Calculated properties

Crystal & Case & Method & Calculated bandgap energy [eV] \\
\hline
Mg2AuAg & (110)-cut slab, thickness t ≈ 9 Å & GGA-PBEsol & 0.00 \\